Calculated properties

Calculations on an O atom (bonded to 4 In; 2.57 Å from the defect) at an O vacancy (charge +2; the missing O was bonded to 3 In and 1 Ga; nearest metals In at 1.9 Å, In at 2.2 Å, Ga at 2.4 Å, In at 2.6 Å and In at 3.3 Å) in a-InGaO (In:Ga = 3:1) with r²SCAN (remark: not checked against measurements; a learned potential made the glass; without the cell's charged background, about 0.2 eV higher per unit of positive charge; with the core hole its sign may differ) yield an initial-state O 1s core-level shift (CLS) from the mean O binding energy in the defect-free film of 0.66 eV and an initial-state ΔBE(O 1s) vs. the same atom without the defect of 0.65 eV.

With HSE06 on r2SCAN+rVV10 geometries, we obtain for antipolar orthorhombic (Pbca) Hf0.5Zr0.5O2 with Ba on 6.25% of the cation sites and compensating vacancies on 3.12% of the O sites (clamped to the polar phase's (111) plane at +2% biaxial strain, in its own lowest orientation, one quasi-random Hf15Zr15Ba2O62 cell) (remark: not checked against measurements) a computed energy band gap (counting any defect levels) of 5.44 eV.

With r2SCAN ΔSCF on r2SCAN+rVV10 geometries, we obtain for a Si atom (in Cl2Si; bonded to 2 Cl, and to 3 Rh of the surface) of reacted SiHCl3 (split into Cl2Si (on Rh), H (on Rh) and Cl (on Rh)) on bare Rh(111) (coverage 1.01 per nm²) (remark: not checked against measurements; other products may be lower) an EB(Si 2p3/2) + φ(adsorbate-free surface) − EB(Si 2p3/2 of gaseous SiHCl3, site bonded to H and 3 Cl) of -4.05 eV, an initial-state part of the Si 2p3/2 shift (relative to Si bonded to H and 3 Cl in gaseous SiHCl3, after adding the adsorbate-free surface's work function) of -0.70 eV and a final-state (screening) part of the Si 2p3/2 shift (relative to Si bonded to H and 3 Cl in gaseous SiHCl3, after adding the adsorbate-free surface's work function) of -3.35 eV.

With r2SCAN+rVV10, we obtain for the removal of one surface atom as GeH2(g) on Ge(111), with one H on each top Ge atom, after adsorbing 3.2 H per nm² (1.25 nm² cell) (remark: not checked against measurements; a rebuilt layer, which a real surface needn't reach; an upper bound) an energy required for removal at the least strongly held site found, any ligands being taken from the surface of 2.41 eV.

Calculations on solid Er(bipy)(C8H4F3O3)3 (C8H4F3O3 has SMILES O=C(C=C([O-])C(F)(F)F)c1ccco1) (molecular crystal, space group P21/c, 4 formula units per primitive cell, an ordered model of a disordered crystal) with rev-vdW-DF2 (remark: this method missed its lab check on differences between like compounds; this functional's sublimation energies depend on the pseudopotentials) yield a sublimation energy excluding zero-point and thermal contributions of 243.6 kJ/mol, a sublimation enthalpy at 298 K, estimated as the static lattice energy magnitude minus 2RT of 238.6 kJ/mol, an energy required to separate the crystal into isolated molecules frozen at their crystal geometry of 263.5 kJ/mol and an energy change upon gas-phase geometry optimization of a molecule extracted from the crystal of -20.0 kJ/mol.

Calculations on one Ne atom on free-standing monolayer 1H-MoS2 with a vacancy of one Mo and all its six S neighbours (at the transition state for passing through) with RPBE-D3(0) on r2SCAN+rVV10 geometries yield a total magnetic moment μ_tot (spin contribution) of 4 μ_B.

Calculations on randomly placed Co atoms on Ti sites in TiSi2 (space group Fddd) (11.9 per 100 lattice sites, or 36% of the Ti sites) with GGA-PBEsol yield a typical Co–Co NN distance of 3.41 Å, a typical interatomic distance from cobalt to the closest titanium atom of 2.99 Å, a typical interatomic distance from cobalt to the closest silicon atom of 2.35 Å, a typical Ti–Ti NN distance of 3.09 Å, a typical interatomic distance from titanium to the closest silicon atom of 2.51 Å and a typical Si–Si NN distance of 2.48 Å.

With PBEsol on HSE06 geometries, we obtain for Mn on La's site in hexagonal La2O3 (space group P-3m1) (charge -1, spin 5/2, about C3v symmetry, nucleus: O with 1 Mn at 2.15 Å and 3 La at 2.33 Å, 2.15 Å from the atom with the most spin) a ¹⁷O isotropic hyperfine coupling constant of -7.24 MHz, a ¹⁷O dipolar hyperfine coupling T (A∥ = a_iso + 2T) of -1.19 MHz, a ¹⁷O nuclear quadrupole coupling e²Qq/h of -2.03 MHz and a ∫(ρ↑ − ρ↓) dV over the atom's Voronoi cell of 0.098 electrons.

With rev-vdW-DF2, we obtain for an adsorbed I atom on the Si-terminated NiSi2(111) surface precovered with 1.7 PF3/nm² (1.15 nm² cell) (remark: this method missed its lab check on clean surfaces; an adsorbed state may be short-lived) an adsorption energy (negative values indicate binding) of -2.62 eV and an adsorption energy difference from the bare surface (positive if weaker) of -0.10 eV.

Calculations on the band of the C-H stretch of CH3 bonded to N (the 3rd highest in wavenumber of 3 such; one mode per cell) at the reacting site after the step SiMe3* → SiMe2* + Me* (earlier: SiMe3(NMe2) dissociates at its bond to NMe2) on pristine Ru(0001) slab (1.0 nm² cell) with rev-vdW-DF2 (remark: the product may have lower forms) yield a bond length averaged over the stretching bonds of 1.121 Å.

With HSE06, we obtain for O_i near the a-Hf0.5Zr0.5O2/a-SiO2 interface (5.8 Å into the amorphous Hf0.5Zr0.5O2 from interface 2, bonded to 2 O at charge +2, bonded to 1 Hf + 2 Zr at charge -2) (remark: one site in one model; the defect moves or rebonds away from this site; not converged with the cell's size; its depth differs with its charge; this method missed its lab check) an effective correlation energy U for defect charge q = -1 of -1.26 eV.

With r2SCAN+rVV10, we obtain for the ligand transfer Cl* + HI → I* + HCl, which hands I to a top Hf atom (originally bonded to 4 O and 3 Cl) on chlorinated monoclinic HfO2(-111) surface at a Cl coverage of 9.2 nm⁻² (1.31 nm² cell) (remark: a far lower form of the product probably exists; includes the strain of a crowded layer; the product has a lower form) a ΔZPE of reaction (separated reactants → separated products) of 0.02 eV.